* tetragonal HfO₂ (100)/orthorhombic NaMgF₃ (010) interface: r²SCAN+rVV10 with HSE06 band edges valence band lineup (HfO₂ measured from NaMgF₃) 2.60 eV, conduction band lineup (HfO₂ measured from NaMgF₃) -0.70 eV
* orthorhombic Sr₃GeO (010)/tetragonal CaO₂ (001) interface: r²SCAN+rVV10 with HSE06 band edges valence band lineup (Sr₃GeO measured from CaO₂) 4.24 eV
* R-3m CdCN2(01-12) on F-43m GaSb(100): r²SCAN+rVV10 with HSE06 band edges valence band lineup (CdCN₂ measured from GaSb) -2.17 eV, conduction band lineup (CdCN₂ measured from GaSb) 0.82 eV
* orthorhombic SiS₂ (110)/hexagonal CdSe (101̄0) interface: r²SCAN+rVV10 with HSE06 band edges valence band lineup (SiS₂ measured from CdSe) -0.85 eV, conduction band lineup (SiS₂ measured from CdSe) 1.57 eV
* trigonal BiPO₄ (0001)/cubic ZnAl₂S₄ (111) interface: r²SCAN+rVV10 with HSE06 band edges valence band lineup (BiPO₄ measured from ZnAl₂S₄) -2.00 eV
* Pnma GeS(100) on P21/c Bi2O3(010): r²SCAN+rVV10 with HSE06 band edges valence band lineup (GeS measured from Bi₂O₃) 1.95 eV
* cubic Dy₂O₃ (110)/cubic ZrO₂ (110) interface: r²SCAN+rVV10 with HSE06 band edges (remark: 4f levels left out) valence band lineup (Dy₂O₃ measured from ZrO₂) -0.46 eV, conduction band lineup (Dy₂O₃ measured from ZrO₂) 0.04 eV
* monoclinic Ba₂ZnO₃ (010)/orthorhombic Rh₂S₃ (100) interface: r²SCAN+rVV10 with HSE06 band edges valence band lineup (Ba₂ZnO₃ measured from Rh₂S₃) -0.57 eV, conduction band lineup (Ba₂ZnO₃ measured from Rh₂S₃) 2.75 eV
* hexagonal MoSe₂ (0001)/rhombohedral Ga₂O₃ (0001) interface: r²SCAN+rVV10 with HSE06 band edges valence band lineup (MoSe₂ measured from Ga₂O₃) 1.84 eV, conduction band lineup (MoSe₂ measured from Ga₂O₃) -1.39 eV
* I-42d CdSnAs2(100) on P-4m2 AlInAs2(001) [zincblende (100)], fit 4: hybrid DFT (HSE06) (remark: not checked against measurements) valence band lineup (CdSnAs₂ measured from AlInAs₂) 0.21 eV, conduction band lineup (CdSnAs₂ measured from AlInAs₂) -1.01 eV
* cubic CdS (110)/cubic AlAs (110) interface: r²SCAN+rVV10 with HSE06 band edges valence band lineup (CdS measured from AlAs) -1.03 eV
* orthorhombic RuAs₂ (010)/hexagonal InN (101̄0) interface: r²SCAN+rVV10 with HSE06 band edges valence band lineup (RuAs₂ measured from InN) 0.42 eV, conduction band lineup (RuAs₂ measured from InN) 0.73 eV